Relaxed structures from a DFT study of these cases:
- a Si dangling bond (backed by three Si, a centre of the Pb family) with added O near the interface of Si4O5N2 on Si(001)
- a Si dangling bond (backed by three Si, a centre of the Pb family) near the interface of Si4O5N2 on Si(001)

They can include metastable forms and reference structures, such as a clean host or a free molecule. Learned potentials proposed many of the starting structures, and made any amorphous part.

A periodic cell (H5N22O55Si154, net moment 1 μB), relaxed in r2SCAN:
236
Lattice="11.5491 0 0 0 11.5491 0 -0.5436 -0.5228 28.8671" pbc="T T T"
O 10.91 7.295 0.169
O 0.395 11.345 0.296
O 3.305 11.32 0.323
Si 10.3 11.417 0.495
Si 2.196 3.553 0.642
Si 9.297 3.845 0.578
O 5.151 6.021 0.591
Si 4.948 11.249 0.626
Si 4.572 7.531 0.652
Si 5.201 3.282 0.823
Si 9.464 7.445 1.006
Si 2.271 7.584 1.01
Si 1.845 11.346 1.116
Si 9.559 1.785 1.809
O 5.552 8.067 1.84
Si 5.469 5.232 2.036
Si 1.787 5.519 2.01
Si 9.548 9.578 1.958
Si 5.485 1.455 2.132
Si 1.835 1.823 2.223
Si 9.369 5.515 2.234
Si 5.532 9.659 2.287
Si 1.816 9.418 2.375
Si 7.582 1.715 3.261
Si 11.352 1.853 3.407
Si 7.382 5.601 3.42
Si 11.401 5.552 3.421
Si 7.614 9.648 3.389
Si 3.641 5.553 3.497
Si 11.336 9.45 3.51
Si 3.693 1.719 3.623
Si 3.685 9.56 3.737
Si 7.492 3.643 4.731
Si 7.493 7.605 4.705
Si 7.579 -0.071 4.818
Si 11.353 7.491 4.805
Si 11.36 11.442 4.78
Si 3.693 3.681 4.907
Si 11.377 3.697 4.852
Si 3.692 7.504 4.867
Si 3.637 11.444 5.047
Si 9.406 7.522 6.131
Si 9.474 -0.113 6.191
Si 1.742 3.676 6.231
Si 5.637 3.666 6.208
Si 9.413 3.693 6.155
Si 1.731 7.525 6.182
Si 5.633 7.547 6.179
Si 5.653 11.421 6.219
Si 1.664 11.43 6.251
Si 5.644 5.617 7.547
Si 9.418 5.618 7.535
Si 1.705 9.466 7.529
Si 5.61 9.472 7.544
Si 9.444 9.467 7.502
Si 1.72 1.777 7.61
Si 5.62 1.765 7.589
Si 9.453 1.79 7.566
Si 1.741 5.62 7.574
Si 3.675 1.75 8.919
Si 7.532 1.763 8.934
Si 3.694 5.624 8.912
Si 7.531 5.616 8.941
Si 11.351 5.621 8.923
Si 3.644 9.487 8.866
Si 7.535 9.471 8.895
Si 11.355 9.476 8.898
Si 11.361 1.775 8.957
Si 3.657 7.587 10.249
Si -0.176 -0.169 10.304
Si 3.656 -0.175 10.275
Si 7.523 -0.169 10.284
Si -0.177 3.689 10.298
Si 3.681 3.672 10.264
Si 7.518 3.678 10.283
Si -0.177 7.577 10.268
Si 7.53 7.564 10.271
Si 5.577 -0.17 11.631
Si 1.769 3.65 11.643
Si 9.436 3.639 11.625
Si 5.591 3.68 11.639
Si 5.583 7.642 11.6
Si 9.458 7.59 11.623
Si 1.763 -0.176 11.681
Si 9.441 -0.167 11.653
Si 1.744 7.55 11.65
Si 9.486 5.608 12.86
Si 5.519 5.692 12.867
Si 5.572 1.731 13.001
Si 9.43 1.734 13.037
Si 1.748 5.582 12.968
Si 9.432 9.49 13.048
Si 1.75 1.744 13.064
Si 1.804 9.454 13.07
Si 5.638 9.52 13.075
Si 7.51 5.776 14.045
Si -0.202 5.435 14.276
Si 3.665 5.68 14.338
Si -0.205 1.677 14.418
Si 7.478 1.717 14.381
Si 3.697 1.782 14.425
Si -0.172 9.422 14.362
Si 3.745 9.459 14.48
Si 7.556 9.626 14.51
Si 7.323 3.858 15.282
Si -0.163 7.385 15.517
Si 7.521 7.551 15.592
Si 3.66 3.786 15.729
Si -0.191 -0.27 15.804
Si 3.748 -0.148 15.81
Si 11.234 3.58 15.806
Si 3.762 7.515 15.864
Si 7.621 -0.017 16.063
Si 9.049 3.854 16.75
Si 5.636 4.447 16.811
Si 9.469 7.085 16.789
Si 1.681 7.181 16.901
Si 1.749 0.116 17.038
Si 1.736 3.372 17.031
Si 5.783 6.8 16.96
O 1.842 1.756 17.106
Si 5.58 -0.049 17.319
N 9.274 5.424 17.414
Si 9.684 -0.049 17.477
O 8.3 2.748 17.78
O 1.325 8.132 18.194
O 5.368 10.109 18.23
N 5.647 1.343 18.434
O 6.05 3.954 18.357
N 9.767 7.626 18.428
O 10.255 1.114 18.526
O 6.282 6.979 18.517
O 9.474 10.23 18.469
Si 6.901 2.592 18.613
O 1.941 3.799 18.603
Si 9.689 5.993 18.953
Si 1.839 -0.059 19.402
Si 9.385 8.934 19.434
O 11.11 5.415 19.467
N 3.562 -0.096 19.625
O 3.412 8.677 19.593
Si 4.43 9.946 19.572
Si 1.795 8.435 19.712
Si 4.539 1.326 19.802
Si 7.132 7.061 19.899
Si 10.866 1.33 20.035
N 1.046 1.494 19.965
N 7.797 8.662 20.027
O 7.41 2.315 20.114
Si 1.92 3.052 20.061
N 8.473 5.917 20.132
N 1.2 10.022 20.159
N 3.485 2.531 20.588
O 1.34 7.103 20.607
O 7.563 -0.302 20.817
Si 0.438 5.7 20.805
O 10.366 9.039 20.777
O 5.413 9.711 20.833
O 10.581 0.011 20.918
O 10.145 2.516 20.884
H 6.134 6.836 20.945
O 1.323 4.303 21.011
Si 7.018 9.745 21.083
Si 7.054 1.185 21.244
Si -0.13 10.218 21.227
N 5.373 1.164 21.353
Si 9.016 5.65 21.737
N 10.752 5.888 22.029
H 2.909 0.523 22.099
Si 3.886 1.615 22.087
O 8.638 4.16 22.24
Si 9.264 2.675 22.263
O 8.006 1.657 22.462
O 8.097 6.697 22.564
O 7.324 9.276 22.617
O 0.469 10.411 22.73
Si 7.232 7.82 23.327
O 5.643 7.436 23.372
O 10.2 2.431 23.549
O 3.955 2.051 23.657
H 1.268 4.747 23.733
Si 10.965 6.173 23.72
O 10.806 7.757 24.076
Si 0.997 10.912 24.205
H 7.079 4.385 24.333
N 0.863 5.471 24.313
O 3.227 8.098 24.343
O 2.514 -0.061 24.376
O 9.652 5.544 24.461
O 0.073 0.583 24.709
Si 4.707 7.517 24.691
Si 3.583 1.043 24.923
N 7.839 7.752 24.928
Si 10.477 1.686 24.954
N 0.88 9.494 25.149
N 7.113 4.955 25.167
Si 8.389 6.088 25.322
O 4.914 0.27 25.427
O 4.602 6.029 25.371
Si 10.905 8.764 25.35
O 9.79 9.928 25.428
O 9.19 0.933 25.588
Si 2.199 8.51 25.553
N 5.38 8.62 25.827
O 10.946 2.825 25.986
Si 1.352 5.557 25.969
Si 7.061 8.833 26.042
N 7.271 10.554 26.026
O 3.031 1.956 26.139
Si 5.735 5.147 26.164
O 1.813 7.085 26.224
Si 8.897 11.026 26.237
O 2.481 4.477 26.395
Si 5.933 -0.08 26.658
O 10.874 7.924 26.727
O 2.965 9.388 26.662
N 5.101 3.674 26.791
N 8.871 6.155 26.948
Si 3.406 3.293 27.014
N 0.011 5.269 27.016
Si 4.458 9.103 27.179
O 6.492 1.299 27.302
Si -0.398 3.634 27.36
O 6.293 6.035 27.416
Si 10.459 6.519 27.431
O 7.456 8.383 27.559
O 9.228 11.026 27.829
Si 6.086 2.756 27.924
N 5.105 10.539 27.887
Si 7.625 6.795 27.951
O 0.733 2.83 28.177
O 4.377 7.887 28.223
O 9.914 3.626 28.368
O 7.448 3.444 28.461
H 1.208 7.313 28.523
N 3.195 2.987 28.728

A periodic cell (H5N22O55Si154, charge -1), relaxed in r2SCAN:
236
Lattice="11.5491 0 0 0 11.5491 0 -0.5436 -0.5228 28.8671" pbc="T T T"
O 10.909 7.285 0.161
O 3.301 11.325 0.323
O 0.393 11.351 0.296
Si 10.298 11.421 0.5
Si 9.297 3.841 0.564
O 5.145 6.022 0.59
Si 4.944 11.25 0.629
Si 2.189 3.559 0.654
Si 4.569 7.533 0.651
Si 5.188 3.282 0.827
Si 9.465 7.447 1.003
Si 2.269 7.587 1.015
Si 1.842 11.352 1.119
Si 9.559 1.79 1.813
O 5.554 8.071 1.833
Si 5.467 5.234 2.037
Si 1.787 5.525 2.023
Si 9.549 9.58 1.959
Si 5.482 1.456 2.135
Si 1.832 1.827 2.232
Si 9.376 5.514 2.225
Si 5.53 9.66 2.288
Si 1.813 9.423 2.377
Si 7.58 1.72 3.265
Si 11.35 1.858 3.416
Si 7.387 5.6 3.416
Si 11.398 5.558 3.43
Si 7.613 9.65 3.39
Si 3.644 5.557 3.505
Si 11.335 9.455 3.514
Si 3.692 1.722 3.63
Si 3.684 9.563 3.739
Si 7.492 3.648 4.738
Si 7.494 7.606 4.704
Si 7.58 -0.068 4.82
Si 11.35 7.498 4.815
Si 11.36 11.446 4.788
Si 3.693 3.683 4.916
Si 11.373 3.703 4.865
Si 3.692 7.51 4.873
Si 3.638 11.445 5.051
Si 9.401 7.533 6.14
Si 9.473 -0.106 6.197
Si 1.742 3.682 6.241
Si 5.637 3.668 6.217
Si 9.408 3.702 6.17
Si 1.731 7.532 6.189
Si 5.635 7.552 6.182
Si 5.654 11.423 6.223
Si 1.666 11.432 6.258
Si 9.41 5.633 7.548
Si 1.71 9.471 7.541
Si 9.44 9.478 7.516
Si 1.722 1.778 7.617
Si 5.622 1.763 7.597
Si 9.45 1.793 7.576
Si 1.74 5.628 7.583
Si 5.639 5.623 7.551
Si 5.613 9.476 7.55
Si 3.678 1.75 8.929
Si 7.531 1.762 8.95
Si 3.694 5.632 8.921
Si 11.348 5.635 8.931
Si 3.652 9.488 8.88
Si 7.529 9.486 8.913
Si 11.357 9.482 8.907
Si 11.362 1.782 8.962
Si 7.518 5.634 8.952
Si -0.174 -0.162 10.311
Si 3.661 -0.174 10.291
Si 7.515 -0.163 10.321
Si -0.18 3.698 10.298
Si 3.676 3.677 10.268
Si 7.516 3.688 10.28
Si -0.173 7.59 10.281
Si 3.662 7.59 10.27
Si 7.521 7.584 10.29
Si 1.763 3.672 11.643
Si 5.591 3.7 11.635
Si 9.431 3.659 11.62
Si 9.456 7.581 11.627
Si 5.58 7.673 11.639
Si 1.764 -0.171 11.691
Si 9.45 -0.169 11.672
Si 5.562 -0.145 11.68
Si 1.75 7.546 11.669
Si 9.554 5.608 12.875
Si 5.558 5.702 12.872
Si 5.541 1.782 13.032
Si 9.412 1.753 13.026
Si 1.718 5.585 12.996
Si 1.715 1.759 13.053
Si 1.792 9.459 13.084
Si 9.433 9.472 13.056
Si 5.593 9.551 13.148
Si 7.564 5.752 14.041
Si -0.193 5.23 14.345
Si 3.694 5.717 14.303
Si -0.238 1.637 14.398
Si 7.471 1.729 14.377
Si 3.64 1.885 14.44
Si -0.176 9.31 14.375
Si 7.558 9.617 14.523
Si 3.675 9.538 14.572
Si 7.479 3.845 15.32
Si -0.089 7.249 15.483
Si 7.578 7.531 15.586
Si -0.261 11.194 15.739
Si 3.66 3.881 15.764
Si 3.621 0.02 15.869
Si 3.754 7.52 15.872
Si 7.587 -0.009 16.054
Si 0.033 3.173 16.172
Si 9.252 3.756 16.787
Si 5.715 4.451 16.771
Si 9.544 7.028 16.76
Si 5.811 6.808 16.925
Si 1.718 6.918 16.934
Si 1.533 0.386 16.998
O 1.057 1.975 16.977
Si 1.804 4.465 17.156
Si 5.529 0.005 17.297
N 9.369 5.37 17.409
Si 9.656 -0.063 17.461
O 8.327 2.731 17.804
O 1.355 7.915 18.207
O 5.337 10.138 18.184
O 6.079 3.974 18.342
N 5.653 1.366 18.448
N 9.783 7.603 18.41
O 9.448 10.207 18.442
O 10.236 1.068 18.543
O 6.293 6.977 18.496
Si 6.921 2.611 18.614
O 2.162 3.877 18.669
Si 9.723 5.976 18.943
Si 1.824 0.012 19.329
Si 9.392 8.915 19.405
O 11.15 5.425 19.486
Si 4.414 9.966 19.531
N 3.543 -0.074 19.59
O 3.405 8.691 19.563
Si 1.793 8.417 19.67
Si 4.544 1.334 19.806
Si 7.145 7.046 19.871
Si 10.873 1.35 20.027
N 1.05 1.561 19.96
N 7.808 8.647 20.016
N 1.181 10.038 20.034
O 7.391 2.334 20.134
Si 1.96 3.099 20.074
N 8.494 5.908 20.117
N 3.501 2.528 20.627
O 1.343 7.14 20.668
O 10.375 9.049 20.748
O 7.576 -0.306 20.802
Si 0.455 5.726 20.834
O 5.414 9.72 20.782
O 10.629 0.037 20.94
O 10.127 2.524 20.875
H 6.152 6.812 20.922
O 1.337 4.329 21.049
Si 7.017 9.741 21.048
Si 7.052 1.176 21.237
Si -0.099 10.218 21.166
N 5.374 1.127 21.36
Si 9.013 5.647 21.725
N 10.743 5.891 22.036
H 2.919 0.492 22.108
Si 3.89 1.589 22.092
O 8.624 4.162 22.241
Si 9.249 2.675 22.252
O 8.002 1.645 22.462
O 8.092 6.691 22.56
O 7.298 9.27 22.593
O 0.545 10.357 22.668
Si 7.221 7.818 23.308
O 5.633 7.425 23.369
O 10.182 2.449 23.548
O 3.952 2.036 23.663
H 1.277 4.772 23.711
Si 10.95 6.17 23.72
O 10.784 7.753 24.082
Si 1.004 10.886 24.154
H 7.066 4.393 24.33
N 0.854 5.471 24.309
O 3.221 8.093 24.341
O 2.51 -0.073 24.384
O 9.644 5.537 24.469
O 0.05 0.551 24.619
Si 4.702 7.515 24.688
Si 3.577 1.034 24.926
Si 10.487 1.673 24.926
N 7.827 7.756 24.915
N 0.873 9.486 25.132
N 7.103 4.957 25.168
Si 8.377 6.093 25.315
O 4.908 0.264 25.434
O 4.593 6.031 25.377
Si 10.9 8.761 25.35
O 9.784 9.922 25.44
Si 2.191 8.505 25.548
O 9.206 0.931 25.593
N 5.373 8.624 25.822
O 11.005 2.785 25.969
Si 1.344 5.552 25.962
Si 7.055 8.837 26.031
N 7.269 10.56 26.026
O 3.026 1.948 26.144
Si 5.727 5.148 26.167
O 1.809 7.078 26.223
Si 8.896 11.028 26.241
O 2.471 4.47 26.392
Si 5.929 -0.08 26.662
O 10.878 7.921 26.729
O 2.955 9.383 26.659
N 5.091 3.675 26.794
N 8.862 6.163 26.942
Si 3.397 3.289 27.016
N -0.003 5.258 27.002
Si 4.45 9.103 27.175
O 6.486 1.302 27.306
Si -0.401 3.616 27.34
O 6.288 6.037 27.418
Si 10.453 6.513 27.423
O 7.448 8.387 27.55
O 9.221 11.029 27.835
Si 6.072 2.757 27.931
Si 7.62 6.801 27.948
N 5.099 10.537 27.888
O 0.716 2.836 28.198
O 4.37 7.886 28.218
O 9.878 3.591 28.306
O 7.424 3.452 28.481
H 1.205 7.306 28.527
N 3.183 2.99 28.731

A periodic cell (H5N22O55Si154, charge -1), relaxed in r2SCAN:
236
Lattice="11.5491 0 0 0 11.5491 0 -0.5436 -0.5228 28.8671" pbc="T T T"
O 10.912 7.292 0.164
O 3.307 11.326 0.324
O 0.398 11.351 0.297
Si 10.303 11.42 0.5
Si 9.299 3.845 0.572
O 5.153 6.025 0.592
Si 4.949 11.252 0.629
Si 2.198 3.56 0.65
Si 4.574 7.535 0.653
Si 5.199 3.286 0.825
Si 9.468 7.449 1.004
Si 2.274 7.59 1.012
Si 1.848 11.353 1.119
Si 9.562 1.79 1.812
O 5.556 8.072 1.838
Si 5.472 5.237 2.038
Si 1.792 5.526 2.016
Si 9.553 9.581 1.96
Si 5.487 1.459 2.134
Si 1.838 1.829 2.228
Si 9.375 5.518 2.229
Si 5.535 9.663 2.29
Si 1.82 9.424 2.377
Si 7.585 1.721 3.265
Si 11.355 1.859 3.411
Si 7.389 5.605 3.42
Si 11.404 5.559 3.423
Si 7.617 9.652 3.392
Si 3.646 5.56 3.501
Si 11.34 9.456 3.513
Si 3.697 1.725 3.628
Si 3.688 9.566 3.74
Si 7.497 3.65 4.736
Si 7.498 7.609 4.707
Si 7.583 -0.066 4.821
Si 11.357 7.497 4.809
Si 11.364 11.448 4.784
Si 3.697 3.687 4.912
Si 11.381 3.705 4.856
Si 3.697 7.51 4.872
Si 3.641 11.449 5.051
Si 9.411 7.529 6.135
Si 9.479 -0.105 6.195
Si 1.746 3.683 6.237
Si 5.641 3.674 6.214
Si 9.418 3.703 6.159
Si 1.735 7.532 6.187
Si 5.638 7.553 6.183
Si 5.657 11.428 6.223
Si 1.668 -0.113 6.256
Si 9.422 5.628 7.541
Si 1.71 9.473 7.535
Si 5.614 9.478 7.548
Si 9.449 9.474 7.507
Si 1.725 1.784 7.615
Si 5.625 1.772 7.593
Si 9.459 1.799 7.568
Si 1.746 5.627 7.581
Si 5.648 5.625 7.554
Si 3.681 1.756 8.925
Si 7.54 1.773 8.935
Si 3.699 5.633 8.921
Si 7.536 5.629 8.948
Si 11.356 5.631 8.931
Si 3.649 9.493 8.873
Si 7.539 9.481 8.899
Si 11.36 9.483 8.906
Si 11.366 1.783 8.962
Si -0.169 -0.161 10.311
Si 3.663 -0.168 10.283
Si 7.531 -0.158 10.284
Si -0.172 3.696 10.304
Si 3.686 3.679 10.271
Si 7.523 3.688 10.285
Si -0.17 7.586 10.279
Si 3.661 7.595 10.261
Si 7.534 7.578 10.28
Si 5.59 -0.163 11.632
Si 5.598 3.692 11.643
Si 9.439 3.651 11.63
Si 9.463 7.605 11.632
Si 5.588 7.656 11.612
Si 1.769 -0.173 11.691
Si 9.445 -0.161 11.658
Si 1.773 3.66 11.65
Si 1.749 7.559 11.666
Si 9.493 5.62 12.863
Si 5.519 5.702 12.874
Si 5.577 1.739 12.998
Si 9.435 1.743 13.038
Si 1.752 5.588 12.982
Si 1.755 1.751 13.069
Si 1.812 9.465 13.09
Si 5.636 9.536 13.089
Si 9.451 9.503 13.063
Si 7.515 5.788 14.046
Si -0.206 5.468 14.286
Si 3.673 5.703 14.348
Si -0.203 1.693 14.422
Si 7.481 1.726 14.382
Si 3.708 1.799 14.427
Si -0.162 9.407 14.391
Si 3.752 9.448 14.505
Si 7.565 9.622 14.512
Si 7.323 3.867 15.283
Si -0.054 7.387 15.566
Si 7.543 7.552 15.606
Si 3.656 3.801 15.729
Si -0.18 -0.256 15.8
Si 3.745 -0.13 15.803
Si 11.248 3.6 15.801
Si 3.685 7.515 15.896
Si 7.624 -0.015 16.063
Si 9.06 3.856 16.741
Si 5.631 4.466 16.807
Si 9.526 7.086 16.765
Si 5.756 6.826 16.935
Si 1.753 0.195 17.027
Si 1.74 3.481 17.046
Si 1.699 6.83 17.026
O 1.818 1.831 17.098
Si 5.576 -0.045 17.314
N 9.291 5.424 17.405
Si 9.694 -0.047 17.472
O 8.302 2.754 17.778
O 1.352 8.011 18.2
O 5.365 10.113 18.228
N 5.647 1.345 18.439
O 6.05 3.961 18.353
N 9.781 7.621 18.423
O 10.252 1.109 18.537
O 6.269 6.987 18.502
O 9.486 10.228 18.463
Si 6.901 2.6 18.606
O 1.962 3.79 18.648
Si 9.696 5.992 18.943
Si 1.839 -0.067 19.38
Si 9.396 8.928 19.421
O 11.101 5.399 19.485
N 3.56 -0.103 19.631
O 3.416 8.669 19.611
Si 4.426 9.938 19.568
Si 1.796 8.393 19.684
Si 4.539 1.318 19.804
Si 7.129 7.064 19.872
Si 10.871 1.318 20.041
N 1.048 1.479 19.982
N 7.804 8.662 20.012
O 7.41 2.319 20.112
Si 1.918 3.037 20.084
N 8.471 5.92 20.12
N 1.192 10.001 20.114
N 3.485 2.515 20.612
O 1.345 7.089 20.647
O 7.574 -0.304 20.81
Si 0.441 5.689 20.812
O 10.365 9.029 20.777
O 5.421 9.712 20.827
O 10.589 -0.001 20.929
O 10.148 2.504 20.893
H 6.143 6.845 20.933
O 1.311 4.284 21.044
Si 7.026 9.743 21.066
Si 7.058 1.182 21.234
Si -0.116 10.2 21.202
N 5.38 1.152 21.356
Si 9.011 5.647 21.721
N 10.742 5.882 22.032
H 2.933 0.49 22.118
Si 3.893 1.595 22.09
O 8.63 4.158 22.23
Si 9.258 2.674 22.258
O 8.005 1.652 22.46
O 8.095 6.683 22.572
O 7.329 9.271 22.605
O 0.5 10.382 22.708
Si 7.232 7.818 23.315
O 5.641 7.437 23.372
O 10.183 2.448 23.56
O 3.955 2.044 23.662
H 1.301 4.791 23.706
Si 10.956 6.169 23.714
O 10.794 7.754 24.076
Si 0.998 10.899 24.182
H 7.073 4.393 24.329
N 0.858 5.471 24.311
O 3.225 8.098 24.345
O 2.51 -0.066 24.388
O 9.654 5.539 24.474
O 0.059 0.568 24.667
Si 4.707 7.52 24.689
Si 3.58 1.04 24.925
Si 10.481 1.681 24.944
N 7.834 7.753 24.923
N 0.876 9.49 25.145
N 7.11 4.956 25.168
Si 8.385 6.091 25.318
Si 10.903 8.76 25.347
O 4.911 0.267 25.432
O 4.601 6.033 25.373
O 9.788 9.924 25.435
O 9.198 0.933 25.598
Si 2.196 8.508 25.553
N 5.378 8.625 25.826
O 10.98 2.801 25.985
Si 1.348 5.555 25.962
Si 7.06 8.835 26.036
N 7.272 10.558 26.027
O 3.031 1.953 26.144
Si 5.734 5.15 26.164
O 1.814 7.081 26.227
Si 8.898 11.026 26.241
O 2.478 4.476 26.393
Si 5.932 -0.079 26.66
O 10.876 7.921 26.726
O 2.961 9.385 26.664
N 5.098 3.678 26.793
N 8.867 6.159 26.946
Si 3.403 3.293 27.015
N 0.006 5.264 27.009
Si 4.456 9.105 27.178
O 6.49 1.302 27.304
Si -0.396 3.627 27.352
O 6.292 6.038 27.417
Si 10.456 6.516 27.426
O 7.453 8.386 27.555
O 9.227 11.024 27.834
Si 6.081 2.759 27.927
Si 7.624 6.799 27.949
N 5.104 10.54 27.888
O 0.729 2.836 28.191
O 4.378 7.889 28.222
O 9.901 3.612 28.342
O 7.44 3.449 28.469
H 1.21 7.314 28.526
N 3.194 2.993 28.73

A periodic cell (H5N22O55Si154, charge +1), relaxed in r2SCAN:
236
Lattice="11.5491 0 0 0 11.5491 0 -0.5436 -0.5228 28.8671" pbc="T T T"
O 10.914 7.293 0.165
O 0.399 11.346 0.302
O 3.307 11.321 0.323
Si 10.304 11.408 0.502
Si 2.201 3.551 0.648
Si 9.298 3.839 0.572
O 5.155 6.024 0.59
Si 4.95 11.253 0.617
Si 4.577 7.535 0.652
Si 5.202 3.281 0.82
Si 9.469 7.444 1.005
Si 2.276 7.586 1.011
Si 1.85 11.347 1.119
Si 9.563 1.783 1.809
O 5.556 8.07 1.842
Si 5.475 5.233 2.033
Si 1.796 5.522 2.015
Si 9.555 9.574 1.964
Si 5.49 1.455 2.132
Si 1.843 1.823 2.23
Si 9.378 5.512 2.23
Si 5.54 9.663 2.282
Si 1.823 9.419 2.378
Si 7.586 1.716 3.262
Si 11.357 1.856 3.406
Si 7.39 5.603 3.418
Si 11.407 5.556 3.422
Si 7.619 9.65 3.392
Si 3.651 5.558 3.501
Si 11.343 9.451 3.514
Si 3.703 1.721 3.628
Si 3.695 9.566 3.738
Si 7.5 3.647 4.731
Si 7.5 7.608 4.707
Si 7.586 -0.068 4.821
Si 11.359 7.494 4.81
Si 11.368 11.447 4.779
Si 3.703 3.685 4.91
Si 11.383 3.701 4.853
Si 3.702 7.511 4.871
Si 3.648 11.446 5.054
Si 9.412 7.53 6.136
Si 9.484 -0.104 6.19
Si 1.75 3.682 6.231
Si 5.647 3.671 6.213
Si 9.42 3.7 6.156
Si 1.739 7.532 6.184
Si 5.642 7.553 6.186
Si 5.663 11.424 6.229
Si 1.671 -0.113 6.252
Si 9.426 5.625 7.537
Si 1.712 9.474 7.531
Si 9.454 9.481 7.506
Si 1.728 1.784 7.61
Si 5.631 1.771 7.596
Si 9.461 1.797 7.568
Si 1.749 5.625 7.575
Si 5.654 5.623 7.553
Si 5.622 9.476 7.559
Si 3.682 1.76 8.921
Si 7.545 1.771 8.943
Si 3.701 5.629 8.914
Si 7.543 5.625 8.947
Si 11.36 5.627 8.925
Si 3.645 9.496 8.873
Si 7.553 9.488 8.908
Si 11.365 9.487 8.904
Si 11.37 1.786 8.957
Si -0.17 -0.155 10.309
Si 3.655 -0.161 10.28
Si 7.523 -0.153 10.307
Si -0.169 3.697 10.304
Si 3.687 3.68 10.268
Si 7.534 3.688 10.291
Si -0.165 7.583 10.268
Si 3.664 7.592 10.25
Si 7.566 7.576 10.274
Si 5.562 -0.133 11.649
Si 9.452 3.645 11.64
Si 5.601 3.689 11.635
Si 9.491 7.583 11.647
Si 5.608 7.676 11.572
Si 1.763 -0.148 11.693
Si 9.453 -0.149 11.665
Si 1.775 3.652 11.651
Si 1.748 7.545 11.656
Si 5.581 5.725 12.816
Si 9.54 5.598 12.9
Si 5.542 1.769 13.035
Si 1.765 5.577 12.987
Si 9.427 1.746 13.058
Si 1.738 1.766 13.099
Si 1.806 9.462 13.053
Si 5.651 9.536 13.068
Si 9.439 9.501 13.052
Si 7.541 5.79 14.04
Si 3.739 5.703 14.269
Si 7.465 1.72 14.388
Si -0.152 5.36 14.353
Si -0.153 9.458 14.361
Si -0.219 1.68 14.458
Si 3.664 1.84 14.488
Si 3.738 9.501 14.457
Si 7.562 9.65 14.508
Si 7.321 3.868 15.257
Si -0.23 7.383 15.48
Si 7.522 7.575 15.575
Si -0.185 -0.252 15.842
Si 3.747 -0.128 15.817
Si 3.755 3.891 15.752
Si 3.853 7.525 15.822
Si 11.169 3.504 15.946
Si 7.616 -0.013 16.07
Si 1.703 7.516 16.705
Si 8.995 3.841 16.758
O 2.523 4.309 16.808
Si 5.707 4.468 16.821
Si 9.429 7.085 16.805
Si 5.834 6.809 16.984
Si 1.769 0.154 17.061
O 1.994 1.803 17.163
Si 5.578 -0.062 17.322
N 9.235 5.422 17.41
Si 9.658 -0.068 17.493
Si 1.448 3.3 17.546
O 8.261 2.725 17.779
O 1.353 7.975 18.195
O 5.365 10.093 18.229
N 5.62 1.335 18.424
O 6.051 3.959 18.374
N 9.746 7.617 18.431
O 10.206 1.093 18.55
O 6.285 6.997 18.54
O 9.461 10.206 18.481
Si 6.872 2.578 18.627
Si 9.66 5.983 18.952
Si 1.813 -0.117 19.408
O 11.099 5.416 19.431
Si 9.367 8.915 19.454
N 3.537 -0.139 19.621
O 3.408 8.642 19.559
Si 4.424 9.921 19.569
Si 1.805 8.38 19.724
Si 4.491 1.307 19.772
Si 1.812 2.976 19.947
Si 7.124 7.056 19.935
N 0.983 1.382 20.001
Si 10.803 1.249 20.073
O 7.378 2.305 20.125
N 8.462 5.906 20.139
N 7.783 8.659 20.052
N 1.17 9.95 20.124
N 3.411 2.514 20.482
O 1.34 7.062 20.605
O 7.503 -0.298 20.832
Si 0.412 5.674 20.789
O 10.366 8.962 20.785
O 5.389 9.679 20.839
O 10.517 -0.085 20.926
O 10.104 2.446 20.917
O 1.307 4.279 20.886
H 6.115 6.817 20.963
Si 6.994 9.74 21.105
Si -0.142 10.152 21.232
N 5.307 1.187 21.331
Si 6.993 1.189 21.261
Si 9.003 5.634 21.748
Si 3.813 1.639 22.049
N 10.747 5.854 22.021
H 2.817 0.566 22.065
O 8.613 4.145 22.234
Si 9.215 2.651 22.288
O 7.937 1.657 22.486
O 8.095 6.705 22.553
O 7.307 9.275 22.634
O 0.503 10.376 22.704
Si 7.225 7.813 23.338
O 5.639 7.422 23.371
O 3.909 2.061 23.622
O 10.152 2.426 23.571
Si 10.963 6.159 23.718
H 1.197 4.66 23.776
O 10.814 7.746 24.061
Si 1.003 10.898 24.19
H 7.074 4.369 24.341
N 0.861 5.454 24.307
O 3.224 8.093 24.335
O 2.517 -0.068 24.358
O 9.639 5.538 24.445
O 0.062 0.57 24.655
Si 4.702 7.51 24.692
Si 3.578 1.048 24.903
N 7.837 7.743 24.932
Si 10.478 1.671 24.962
N 0.876 9.487 25.139
N 7.107 4.95 25.167
Si 8.383 6.079 25.325
Si 10.903 8.754 25.342
O 4.92 0.288 25.4
O 4.596 6.025 25.374
O 9.787 9.916 25.422
Si 2.196 8.503 25.546
O 9.204 0.921 25.617
N 5.376 8.618 25.823
O 10.984 2.805 25.98
Si 1.348 5.547 25.967
Si 7.056 8.829 26.044
N 7.269 10.55 26.02
O 3.028 1.954 26.124
Si 5.73 5.143 26.166
O 1.804 7.076 26.209
Si 8.897 11.009 26.246
O 2.477 4.468 26.392
Si 5.929 -0.075 26.642
O 10.872 7.91 26.714
O 2.957 9.379 26.657
N 5.098 3.67 26.79
N 8.87 6.146 26.948
Si 3.404 3.285 27.01
N 0.008 5.257 27.015
Si 4.453 9.104 27.174
O 6.493 1.3 27.292
Si -0.394 3.62 27.358
O 6.292 6.034 27.415
Si 10.458 6.509 27.429
O 7.454 8.378 27.559
O 9.226 10.993 27.837
Si 6.084 2.752 27.922
N 5.096 10.547 27.872
Si 7.625 6.791 27.951
O 0.729 2.824 28.193
O 4.381 7.894 28.225
O 9.902 3.603 28.343
O 7.44 3.445 28.47
H 1.21 7.313 28.525
N 3.195 2.982 28.726
